Computed values

When SrCaFeBiO6 (space group F-43m) is calculated with PBEsol (remark: not the ground state), the D_calc is 6.189 g/cm³, the nearest-neighbor distance averaged over all atoms is 2.090 Å, the cell length a is 8.064 Å and the average nearest-neighbor distance at the 6-coordinate Bi site is 2.172 Å.
We ran RPBE on Cd5S4Se (space group I-4m2) and found that its enthalpy of formation is -0.6 eV per atom.
When SnGe (space group F-43m) is calculated with AM05 (remark: doubtful), the near-Fermi-level density of states (DOS, window half-width ≈ 0.2 eV) is 0.058 states/eV per atom.
When m-hafnia ((001) in-plane biaxial strain of -1.5%) is calculated with PBE (remark: doubtful), the ΔE vs. the undeformed cell is 7.031 meV atom⁻¹.
When gamma-SnF2 (space group P41212) (-1% biaxial strain in the (001) plane) is calculated with PBEsol, the ε(0) is 17.
We ran PBEsol on tetragonal CoFe2Pt (space group I4/mmm) (keeping the Fe2PtPd lattice) and found that its nearest-neighbor distance averaged over all atoms is 2.648 Å and its average nearest-neighbor distance at the 12-coordinate Co site is 2.658 Å.
We ran LDA on rhombohedral N2NbZr (space group R-3m) and found that its near-Fermi-level density of states (DOS, window half-width ≈ 0.2 eV) is 0.368 states/eV per atom and its mean Fermi velocity ⟨vF⟩ is 8.202 10⁵ m/s.
When SnSi4CGe4 (space group R3m) is calculated with PBE, the near-Fermi-level density of states (DOS, window half-width ≈ 0.2 eV) is 0.120 states/eV per atom.
We ran BLYP on tetragonal BaNb2O6Sr (space group P4/mmm) and found that its density of states at the Fermi energy is 0.256 states/eV per atom.
We ran PBE on Ga3AlO6 (space group R3) (-1.5% biaxial strain in the (0001) plane) and found that its CBM effective mass is 0.27 m0.
We ran PBEsol on trigonal AlAsIn3P3 (space group P3m1) and found that its CBM effective mass is 0.07 m0.
When rhombohedral CdPb3S4 (space group R-3m) (+3% biaxial strain in (0001), no Poisson relaxation) is calculated with PBE, the calculated E_gap is 0.7 eV.
We ran PBE on triclinic Ga9In2N12Y (space group P1) ((010) in-plane biaxial strain of +1.5%) and found that its ΔE vs. the undeformed cell is 4.972 meV atom⁻¹ and its mean in-plane stress σ∥ (positive = tensile) is 4.047 GPa.
Experimentally, Bi2CrFeO6 (phase not stated) has a band gap of 1.5 eV (solar cell absorber, gap depends on Fe/Cr ordering). When double perovskite Bi2CrFeO6 is calculated with PBEsol (remark: not the ground state), the calculated E_gap is 0.0 eV.
When tetragonal ordered In0.5Al0.5N (space group I-42d) (+3.6% biaxial strain in (001), no Poisson relaxation) is calculated with PBEsol, the ΔE vs. the undeformed cell is 34.46 meV atom⁻¹ and the mean in-plane stress σ∥ (positive = tensile) is 11.39 GPa.
When rhombohedral GeHfO6Zn2 (space group R3) is calculated with PBEsol, the enthalpy of formation is -2.2 eV per atom.